crystal, symmetry, method, result, observed
Ca4N3, I-43d, r2SCAN meta-GGA, density 3.11 g/cm³; energy above competing phases 144 meV/atom; cohesive energy 4.02 eV/atom; states at Fermi level 0.80 per eV per atom, -
CsK2Au3Bi2, R-3m, r2SCAN+rVV10, density 7.94 g/cm³; energy above competing phases -15 meV/atom; cohesive energy 2.83 eV/atom, -
CdKRb2Cl5, Pmm2, r2SCAN+rVV10, density 2.86 g/cm³; energy above competing phases 56 meV/atom; cohesive energy 3.15 eV/atom, -
cubic Laves phase Ni2Hf, -, r2SCAN meta-GGA, density 12.15 g/cm³; energy above competing phases 41 meV/atom; cohesive energy 5.68 eV/atom; states at Fermi level 0.57 per eV per atom, -
Tl4Cs, I4/mmm, r2SCAN meta-GGA, density 8.59 g/cm³; cohesive energy 1.93 eV/atom; states at Fermi level 0.49 per eV per atom, -
VTlNa2Se4, I-42m, r2SCAN+rVV10, density 4.98 g/cm³; cohesive energy 3.47 eV/atom, -
Ga5TlSc2, Cmmm, r2SCAN meta-GGA, density 7.29 g/cm³; energy above competing phases 104 meV/atom; cohesive energy 3.43 eV/atom; states at Fermi level 0.43 per eV per atom, -
FeOCl, Pca21, r2SCAN+U, density 2.78 g/cm³; energy above competing phases 83 meV/atom, "FeOCl (Pmmn): density 3.606 g/cm³ (single crystal, X-ray density)"
TaLuO4, I41/amd, r2SCAN meta-GGA, density 8.21 g/cm³; energy above competing phases 159 meV/atom; cohesive energy 7.27 eV/atom, TaLuO4 (phase not stated): density 9.75 g/cm³
spinel-type Al2HgSe4, -, r2SCAN+rVV10, density 5.94 g/cm³; energy above competing phases 38 meV/atom; cohesive energy 3.50 eV/atom, "density 6.06 g/cm³ (spinel, metastable high-pressure phase, X-ray density)"
GaRuTcU, F-43m, GGA-PBE, density 12.48 g/cm³; energy above competing phases 28 meV/atom; cohesive energy 5.87 eV/atom; states at Fermi level 1.51 per eV per atom, -
VCaO3, P-1, r2SCAN+U, density 4.28 g/cm³; energy above competing phases 11 meV/atom, "VCaO3 (perovskite type, Pnma): density 4.291 g/cm³ (X-ray cell volume)"
CuNaS, P63/mmc, r2SCAN meta-GGA, density 3.71 g/cm³; energy above competing phases 12 meV/atom; cohesive energy 3.44 eV/atom, -
InTaO4, Cmcm, GGA-PBE, density 6.45 g/cm³; energy above competing phases 130 meV/atom; cohesive energy 6.03 eV/atom, -
LiLaS2O8, P-3m1, r2SCAN meta-GGA, density 3.64 g/cm³; energy above competing phases 12 meV/atom; cohesive energy 5.06 eV/atom, -
Ga2NaF7, I4/mmm, r2SCAN meta-GGA, density 4.57 g/cm³; cohesive energy 4.08 eV/atom, -
Sr2MnTaO6, I4/m, r2SCAN+U+rVV10, density 6.80 g/cm³; energy above competing phases -28 meV/atom, -
CrW2B6, P6/mmm, r2SCAN meta-GGA, density 10.54 g/cm³; cohesive energy 6.47 eV/atom; states at Fermi level 0.35 per eV per atom, -
Rh6LiSi4, P-6m2, r2SCAN meta-GGA, density 7.96 g/cm³; energy above competing phases 54 meV/atom; cohesive energy 5.62 eV/atom; states at Fermi level 0.38 per eV per atom, -
VMgRbO4, R3, r2SCAN meta-GGA, density 2.81 g/cm³; cohesive energy 5.30 eV/atom, -
KY5Ag4O10, R-3m, r2SCAN meta-GGA, density 5.45 g/cm³; cohesive energy 5.65 eV/atom, -
AuLa, Pm-3m, GGA-PBE, density 10.27 g/cm³; energy above competing phases 49 meV/atom; cohesive energy 4.42 eV/atom; states at Fermi level 0.90 per eV per atom, -
Ba3Te4, Immm, GGA-PBE, density 5.05 g/cm³; energy above competing phases 96 meV/atom; cohesive energy 3.65 eV/atom, -
AlGaCdTe4, I-4, r2SCAN+rVV10, density 5.32 g/cm³; energy above competing phases 0 meV/atom; cohesive energy 3.09 eV/atom, -